Simulation summary

Formula; Symmetry; System; Theory; Remark; Result
Cd₂MgTe₃; P3m1; uniaxial strain ∥ [112̄0]: -1.2%; HSE06@PBE; -; computed smallest direct gap 1.771 eV
orthorhombic HgO; -; +0.75% [001]/[100] shear strain; PBE+D3(BJ); doubtful; electron effective mass 1.25 electron masses
InCd₃; Immm; uniaxial strain ∥ [100]: -1.6%; GGA-PBEsol; -; "lattice constant a 2.879 Å; lattice constant b 5.568 Å; lattice constant c 11.20 Å; density 8.366 g/cm³; mean distance to the nearest neighbour 2.879 Å; shortest distance from In to its first shell of neighbours 2.879 Å"
Al7P2As5; R3m; -; HSE; -; computed band gap 2.0 eV
Mo₂SSe₃; -; two-dimensional structure, biaxial strain ε_∥ = +0.8%; optB86b-vdW; doubtful; hole mass (harmonic mean over directions) 4.058 m_e
MnHgS₂; R3m; -; GGA-PBEsol; not the ground state; largest spin moment on one atom 4.260 μB
Y₂NBr₃; Ibam; at 1.5 GPa; PBE0@PBE; -; computed smallest direct gap 5.048 eV
Cr₃Hf₃B; Fd3̄m; -; GGA-PBE; -; magnetic moment 0.1 μB per atom